DFT results

According to mBEEF, Rb4Li4Te3Se [I4mm] has an energy of mixing from RbLiTe and RbLiSe in the P4/nmm structure of 7.972 meV/atom.